Computed values

Within RPBE//rev-vdW-DF2, the reaction ZrCpCl3(g) + 7 SiH3Cl(g) → ZrSi2(s) + CpH(g) + 5 SiCl2(g) + 10 H2(g) (remark: this method missed its lab check, putting depositions too far uphill) is found to have an E$_{elec}$(products) − E$_{elec}$(reactants) of 7.75 eV, a ΔG at 200 °C with each gas at 1 bar of 2.56 eV, a ΔG at 300 °C with each gas at 1 bar of 1.59 eV and a ΔG at 400 °C with each gas at 1 bar of 0.62 eV.

Within rev-vdW-DF2, the reaction 1/2 [Al(N(CH3)2)3]2(g) + NiCp(NO)(g) → NiAl(s) + CpH(g) + 3 CH3NCH2(g) + 1/2 N2(g) + H2O(g) (remark: this method missed its lab check, putting depositions too far uphill) is found to have an E$_{elec}$(products) − E$_{elec}$(reactants) of 1.63 eV, a ΔG at 200 °C with each gas at 1 bar of -1.90 eV, a ΔG at 300 °C with each gas at 1 bar of -2.56 eV and a ΔG at 400 °C with each gas at 1 bar of -3.21 eV.

the reaction 72/5 CuAl(s) + [Al(N(CH3)2)3]2(g) → 8/5 Cu9Al4(s) + Al4C3(s) + 6 AlN(s) + 9 CH4(g) was studied in r2SCAN+rVV10//rev-vdW-DF2 (remark: this method missed its lab check, putting depositions too far uphill), where its E$_{elec}$(products) − E$_{elec}$(reactants) equals -19.57 eV, its ΔG at 200 °C with each gas at 1 bar equals -24.96 eV, its ΔG at 300 °C with each gas at 1 bar equals -25.89 eV and its ΔG at 400 °C with each gas at 1 bar equals -26.82 eV.

Ti$_{5}$Si$_{3}$ deposition via 5 Ti(CH$_{3}$)Cl$_{3}$(g) + 7 Si$_{3}$H$_{8}$(g) → Ti$_{5}$Si$_{3}$(s) + 3 SiH$_{3}$CH$_{3}$(g) + 15 SiH$_{3}$Cl(g) + 2 CH$_{4}$(g) was studied in r2SCAN+rVV10//rev-vdW-DF2 (remark: this method missed its lab check, putting depositions too far uphill), where its E$_{elec}$(products) − E$_{elec}$(reactants) equals -3.79 eV, its ΔG at 200 °C with each gas at 1 bar equals -6.97 eV, its ΔG at 300 °C with each gas at 1 bar equals -7.64 eV and its ΔG at 400 °C with each gas at 1 bar equals -8.28 eV.

the reaction Rh(acac)(cod)(g) + 67/6 O3(g) → Rh(s) + 13 CO2(g) + 19/2 H2O(g) (acac: acetylacetonate, cod: 1,5-cyclooctadiene) was studied in optB88-vdW//rev-vdW-DF2 (remark: this method missed its lab check, putting depositions too far uphill), where its E$_{elec}$(products) − E$_{elec}$(reactants) equals -84.12 eV, its ΔG at 200 °C with each gas at 1 bar equals -90.88 eV, its ΔG at 300 °C with each gas at 1 bar equals -92.36 eV and its ΔG at 400 °C with each gas at 1 bar equals -93.83 eV.

Within optB88-vdW//rev-vdW-DF2, the reaction Mo((CH3)3CN)2(N(CH3)2)2(g) + 2 SiH4(g) → MoSi2(s) + 2 CH3C(CH2)CH3(g) + 4 HCN(g) + 9 H2(g) (remark: this method missed its lab check, putting depositions too far uphill) is found to have an E$_{elec}$(products) − E$_{elec}$(reactants) of 7.42 eV, a ΔG at 200 °C with each gas at 1 bar of -1.89 eV, a ΔG at 300 °C with each gas at 1 bar of -3.50 eV and a ΔG at 400 °C with each gas at 1 bar of -5.12 eV.

the reaction Ir(MeCp)(chd)(g) + 9/2 CH3OH(g) → Ir(s) + 6 C2H4(g) + 9/2 HCHO(g) (chd: 1,3-cyclohexadiene) was studied in RPBE//rev-vdW-DF2 (remark: this method missed its lab check, putting depositions too far uphill), where its E$_{elec}$(products) − E$_{elec}$(reactants) equals 4.40 eV, its ΔG at 200 °C with each gas at 1 bar equals -0.31 eV, its ΔG at 300 °C with each gas at 1 bar equals -1.14 eV and its ΔG at 400 °C with each gas at 1 bar equals -1.96 eV.

the reaction CoCp2(g) + 2 Si2Cl6(g) + H2(g) → CoSi(s) + 3 SiCl4(g) + 2 CpH(g) was studied in rev-vdW-DF2 (remark: this method missed its lab check, putting depositions too far uphill), where its E$_{elec}$(products) − E$_{elec}$(reactants) equals -1.74 eV, its ΔG at 200 °C with each gas at 1 bar equals -2.23 eV, its ΔG at 300 °C with each gas at 1 bar equals -2.35 eV and its ΔG at 400 °C with each gas at 1 bar equals -2.45 eV.

the reaction TiCpCl3(g) + 4 SiH2Cl2(g) → TiSi2(s) + CpH(g) + 2 SiCl2(g) + 7 HCl(g) was studied in RPBE//rev-vdW-DF2 (remark: this method missed its lab check, putting depositions too far uphill), where its E$_{elec}$(products) − E$_{elec}$(reactants) equals 8.37 eV, its ΔG at 200 °C with each gas at 1 bar equals 4.99 eV, its ΔG at 300 °C with each gas at 1 bar equals 4.33 eV and its ΔG at 400 °C with each gas at 1 bar equals 3.67 eV.

Within RPBE//rev-vdW-DF2, the reaction 7 Al(CH3CH(CH2)CH3)3(g) + RuF5(g) → RuAl2(s) + 5 Al(CH3CH(CH2)CH3)2F(g) + 11 CH3C(CH2)CH3(g) + 11/2 H2(g) (remark: this method missed its lab check, putting depositions too far uphill) is found to have an E$_{elec}$(products) − E$_{elec}$(reactants) of -8.14 eV, a ΔG at 200 °C with each gas at 1 bar of -19.38 eV, a ΔG at 300 °C with each gas at 1 bar of -21.40 eV and a ΔG at 400 °C with each gas at 1 bar of -23.42 eV.

Within r2SCAN+rVV10//rev-vdW-DF2, the reaction Ru(chd)(CO)3(g) + 4/3 O3(g) → Ru(s) + C6H6(g) + 3 CO2(g) + H2O(g) (chd: 1,3-cyclohexadiene) (remark: this method missed its lab check, putting depositions too far uphill) is found to have an E$_{elec}$(products) − E$_{elec}$(reactants) of -11.69 eV, a ΔG at 200 °C with each gas at 1 bar of -13.22 eV, a ΔG at 300 °C with each gas at 1 bar of -13.55 eV and a ΔG at 400 °C with each gas at 1 bar of -13.87 eV.

the reaction Al(CH3CH(CH2)CH3)3(g) + 1/3 [CuI]3(g) → Cu(s) + Al(CH3CH(CH2)CH3)2I(g) + CH3C(CH2)CH3(g) + 1/2 H2(g) was studied in optB88-vdW//rev-vdW-DF2 (remark: this method missed its lab check, putting depositions too far uphill), where its E$_{elec}$(products) − E$_{elec}$(reactants) equals -0.26 eV, its ΔG at 200 °C with each gas at 1 bar equals -1.21 eV, its ΔG at 300 °C with each gas at 1 bar equals -1.38 eV and its ΔG at 400 °C with each gas at 1 bar equals -1.55 eV.

the reaction 2 Ni(CH2CHCH2)Cp(g) + 7 Al(CH3)3(g) + 17/2 H2(g) → Ni2Al3(s) + 2 Al(CH2CHCH2)(CH3)2(g) + 2 AlCp(g) + 17 CH4(g) was studied in rev-vdW-DF2 (remark: this method missed its lab check, putting depositions too far uphill), where its E$_{elec}$(products) − E$_{elec}$(reactants) equals -14.15 eV, its ΔG at 200 °C with each gas at 1 bar equals -13.24 eV, its ΔG at 300 °C with each gas at 1 bar equals -13.35 eV and its ΔG at 400 °C with each gas at 1 bar equals -13.40 eV.

Mo(C$_{6}$H$_{6}$)$_{2}$(g) + 3 N$_{2}$H$_{4}$(g) → Mo(s) + C$_{6}$H$_{6}$(g) + 6 HCN(g) + 6 H$_{2}$(g) was studied in optB88-vdW//rev-vdW-DF2 (remark: this method missed its lab check, putting depositions too far uphill), where its E$_{elec}$(products) − E$_{elec}$(reactants) equals 5.08 eV, its ΔG at 200 °C with each gas at 1 bar equals -2.87 eV, its ΔG at 300 °C with each gas at 1 bar equals -4.18 eV and its ΔG at 400 °C with each gas at 1 bar equals -5.50 eV.

the reaction 1/2 Ni(s) + CH3CH2I(g) → 1/2 NiI2(s) + 3/4 C(s) + 5/4 CH4(g) was studied in r2SCAN+rVV10//rev-vdW-DF2 (remark: not checked against measurements), where its E$_{elec}$(products) − E$_{elec}$(reactants) equals -1.40 eV, its ΔG at 200 °C with each gas at 1 bar equals -1.42 eV, its ΔG at 300 °C with each gas at 1 bar equals -1.42 eV and its ΔG at 400 °C with each gas at 1 bar equals -1.42 eV.

Within rev-vdW-DF2, the reaction Pt(MeCp)(CH3)3(g) + 10 H2(g) → Pt(s) + 9 CH4(g) (remark: this method missed its lab check, putting depositions too far uphill) is found to have an E$_{elec}$(products) − E$_{elec}$(reactants) of -9.78 eV, a ΔG at 200 °C with each gas at 1 bar of -7.46 eV, a ΔG at 300 °C with each gas at 1 bar of -7.27 eV and a ΔG at 400 °C with each gas at 1 bar of -7.05 eV.